Simulation summary

crystal & space group & theory & density [g/cc] & decomposition energy ΔE_d (compound minus competing phases) [meV atom⁻¹] & cohesive energy E_c [eV per atom] \\
\hline
rhombohedral In2STe & R3m & r2SCAN & 5.01 & 49 & 3.05 \\